Simulation summary

formula; system; method; remark; result
H/Ge(100)-(2×1) at one H per dimer atom; reaction PCl3 → PCl2* + Cl*, surface cell area 1.28 nm², p = 10 Pa; transition-state theory on rev-vdW-DF2//r2SCAN+rVV10; "this method missed its lab check on sticking probabilities; a structure isn't fully relaxed; an approximate top, which may be no true saddle; other bonds change too; the saddle may be that of another motion"; log10 of the rate constant from the adsorbed state in s⁻¹ at 250 °C 0.3
clean (100) surface of TiN; "tricarbonyl(trimethylenemethane)ruthenium adsorbed on a full inhibitor layer of pentanenitrile (bound by BuCN → C5H8N* + ½ H2; 2.8 per nm²), less one molecule per cell,, surface cell area 1.78 nm², p = 10 Pa"; transition-state theory on rev-vdW-DF2//r2SCAN+rVV10; "not checked against measurements; with estimated vibrations"; lg θeq for molecular adsorption at 250 °C, with no reactions considered -6.6